Simulation summary

r2SCAN run on Ag₅Au in Cmmm finished: elastic constant C11 = 132 GPa, elastic constant C12 = 97.9 GPa, elastic constant C13 = 100 GPa, elastic constant C22 = 132 GPa, elastic constant C23 = 101 GPa, elastic constant C33 = 132 GPa
r²SCAN shifted to the HSE06 gap run on Na₂PH in Cmcm finished: calculated absorption onset energy minus bandgap = 0.02 eV, direct-transition absorption onset at α = 10 × 10⁴ cm⁻¹ = 3.10 eV, direct absorption coefficient at 589 nm = 0.00 per μm, ideal PCE at 0.5 μm absorber thickness (direct transitions only) = 17.8 %
r2SCAN run on V₁₂CuAl₃ in Pmmm finished: electric field gradient (EFG) V_zz at copper nuclei = -0.05 ×10²¹ V/m², EFG asymmetry parameter η at the Cu site = 0.25, absolute value of eQV_zz/h at the copper nucleus = 0.245 MHz, highest Cu NQR frequency = 0.124 MHz
r²SCAN+U run on MnTiO₄ in I4̄m2 finished: average volume per atom = 10.9 Å³/atom
r2SCAN run on GaW₄S₈ in F4̄3m finished: real relative permittivity (n² − k²) at 633 nm = 13, imaginary permittivity ε″ at 633 nm = 1.9
r2SCAN run on ZrRuIrSn in I4̄m2 finished: L* = 76, redness (a*) = -1, CIELAB b* = -3, C* value in CIELAB color space = 3
HSE06 run on K₂Li₂PuO₄ in C2/m finished: calculated lowest direct bandgap = 3.61 eV
HSE06 run on LuCrO4 in I4122 finished: calculated E_gap = 1.89 eV
r2SCAN run on Co₂NiPt in I4̄m2 finished: reflectance at 450 nm = 65 %, reflectance at 550 nm = 64 %, reflectance at 633 nm = 64 %, reflectance at 650 nm = 65 %
r2SCAN run on CaMgPdGe₂ in I4̄m2 finished: reflectance at 450 nm = 43 %, reflectance at 550 nm = 43 %, reflectance at 633 nm = 42 %, reflectance at 650 nm = 42 %
r2SCAN run on Sc₂AgSn₄ in I4/mmm finished: shear elastic modulus = 29.5 GPa, elastic modulus (E) = 77.4 GPa, Poisson's ratio σ = 0.31, ρ = 6.67 g/cm^3, K = 69.2 GPa, universal anisotropy index A^U = 0.39
r2SCAN run on Ba₆IrPtAu₂ in R3 finished: density of states at the Fermi level = 0.68 per eV per atom